Simulation summary

Q: What does DFT (r2SCAN) give for a Zn atom (bonded to 4 O; to 3 O without the defect; 2.54 Å from the defect) at interstitial H (charge -1; as a hydroxyl; nearest metals Zn at 2.5 Å, Zn at 2.5 Å, In at 2.6 Å, Ga at 2.7 Å and Ga at 2.9 Å) in a-InGaZnO$_{4}$ at a low density of 5.53 g/cm³ (remark: such values missed their lab check; a learned potential made the glass; metals trap two of the electrons, and in HSE06 such forms are almost never as stable as charge +1)?
A: The quadrupole coupling C_Q of ⁶⁷Zn is -32.0 MHz and the field-gradient asymmetry η is 0.85.